According to HSE03, V_Hf⁰ in orthorhombic HfRhSi (Pnma, No. 62) (24-atom supercell) has an electronic density of states near the Fermi level (within about 0.4 eV) of 0.479 states/eV per atom.
At the PBEsol+SOC level, Cd substituting for In in Pt2InS3 (P-3m1) (25% Cd) shows an electronic density of states near the Fermi level (within about 0.4 eV) of 0.254 states/eV per atom.
According to HSE06, As_Nb in cubic Nb₃Te (Pm3̄n, No. 223) (doped with 2.08% arsenic) has an electronic density of states near the Fermi level (within about 0.4 eV) of 0.431 states/eV per atom.
According to LDA, orthorhombic Y₄BS₃ (Cmmm, No. 65) has an electronic density of states near the Fermi level (within about 0.4 eV) of 0.306 states/eV per atom.